Computed values

crystal	system	method	remark	substitution energy E_sub [eV]
ζ′-SnAu5	In dopant on a Sn site, 1 out of 4	r²SCAN	doubtful	-0.40